First-principles data

According to PBEsol, NaCaTa2N4 (R-3m) has a formation enthalpy of -1.19 eV atom⁻¹.
According to r2SCAN, KY$_{2}$Au$_{4}$ (#139) has a formation enthalpy of -0.73 eV atom⁻¹.
At the r2SCAN level, HfNb$_{3}$In$_{10}$ (#38) shows a formation enthalpy of -0.16 eV atom⁻¹.
According to r2SCAN, As1 Gd1 Ge39 Se32 Te7 (P1, No. 1) has a formation enthalpy of -0.18 eV atom⁻¹.
According to r2SCAN, NaTi17Ta3C14O10 (P-3m1) has a formation enthalpy of -1.73 eV atom⁻¹.
According to r2SCAN, Na9O3(PO4) (I4/m) has a formation enthalpy of -1.78 eV atom⁻¹.
At the r2SCAN level, Ru$_{2}$GaAlGe (#141) shows a formation enthalpy of -0.48 eV atom⁻¹.
According to r2SCAN, Al1 B1 Be1 O7 Y2 (P2_1, No. 4) has a formation enthalpy of -3.42 eV atom⁻¹.
According to r²SCAN+rVV10, Pr$_{3}$RhTe$_{4}$ (#9) has a formation enthalpy of -1.59 eV atom⁻¹.
According to r2SCAN, In4B9N13 (P-6m2) has a formation enthalpy of -0.91 eV atom⁻¹.
According to r2SCAN, NbMoN$_{3}$ (#63) has a formation enthalpy of -0.68 eV atom⁻¹.
According to HSE06, VB$_{2}$O$_{4}$ (#15) has a formation enthalpy of -2.54 eV atom⁻¹.
According to r²SCAN+rVV10, InMo$_{3}$Te$_{3}$ (#176) has a formation enthalpy of -0.28 eV atom⁻¹.
At the r2SCAN level, TiRh3Ir8 (P-3m1) shows a formation enthalpy of -0.25 eV atom⁻¹.
At the r2SCAN level, Mg$_{3}$BeGa$_{5}$ (#150) shows a formation enthalpy of -0.09 eV atom⁻¹.
At the r²SCAN+rVV10 level, YSiTe$_{3}$ (#2) shows a formation enthalpy of -0.91 eV atom⁻¹.
At the r²SCAN+rVV10 level, ZrSe3 (P21/m) shows a formation enthalpy of -1.24 eV atom⁻¹.
According to r2SCAN, Na$_{2}$CdO$_{2}$ (#139) has a formation enthalpy of -1.27 eV atom⁻¹.
At the r2SCAN level, LuCoC$_{2}$ (#38) shows a formation enthalpy of -0.37 eV atom⁻¹.
At the r2SCAN level, UZr3C4 (I4/mmm) shows a formation enthalpy of -0.82 eV atom⁻¹.
According to r²SCAN+rVV10, Y5N4F2 (P-3m1) has a formation enthalpy of -2.58 eV atom⁻¹.
According to r²SCANh, La$_{2}$Ga$_{4}$O$_{9}$ (#62) has a formation enthalpy of -2.62 eV atom⁻¹.
At the r2SCAN level, ZrW$_{4}$Zn (#129) shows a formation enthalpy of -0.01 eV atom⁻¹.
According to r²SCAN+rVV10, SnSb$_{2}$I$_{2}$ (#164) has a formation enthalpy of -0.26 eV atom⁻¹.
According to r2SCAN, Sc$_{6}$V$_{24}$C$_{25}$ (#12) has a formation enthalpy of -0.64 eV atom⁻¹.
At the r2SCAN level, NaZr$_{2}$PS$_{2}$ (#164) shows a formation enthalpy of -1.72 eV atom⁻¹.
According to r2SCAN, RuGaAl (#107) has a formation enthalpy of -0.58 eV atom⁻¹.
According to r²SCAN+rVV10, Ba$_{2}$YO$_{3}$ (#164) has a formation enthalpy of -2.98 eV atom⁻¹.
At the r²SCAN+rVV10 level, Rh3Bi4 (C2/m) shows a formation enthalpy of -0.18 eV atom⁻¹.
According to r²SCAN+rVV10, Pt$_{2}$Sb$_{3}$Te (#4) has a formation enthalpy of -0.48 eV atom⁻¹.
At the r2SCAN level, Co$_{3}$RuAl$_{4}$ (#229) shows a formation enthalpy of -0.59 eV atom⁻¹.
According to r2SCAN, LiB$_{4}$ (#10) has a formation enthalpy of -0.19 eV atom⁻¹.